Within hybrid DFT (HSE06), Tc replacing Hf in monoclinic hafnia (P2₁/c) (charge -1, spin 1, about C1 symmetry, nucleus: O with 3 Hf at 2.12 to 2.23 Å and 1 Tc at 2.23 Å, 2.23 Å from the atom with the most spin) is found to have a ¹⁷O hyperfine coupling (Axx + Ayy + Azz)/3 of -6.53 MHz, an A_dip(¹⁷O) (A∥ = A_iso + 2A_dip) of -1.91 MHz, a quadrupolar coupling constant χ of oxygen-17 of -1.32 MHz, a quadrupolar asymmetry parameter ηQ of 0.76, a Voronoi atomic spin population ρ of 0.028 electrons and a s-orbital spin population in the atom's PAW sphere of 0.001 electrons.